Simulation summary

At the r²SCAN level, calcium bismuth titanium oxide (CaBi₂TiO₆) in R3 shows a mean electron mass of 1.63 m_e.
At the optB88-vdW level, BaLaAlO4 in I4mm shows a mean electron mass of 0.68 m_e.
According to TM, Cs3RhF6 in R-3 (remark: doubtful) has a mean electron mass of 2.16 m_e.
According to rev-vdW-DF2, GaSbSe in Cm has a mean electron mass of 0.19 m_e.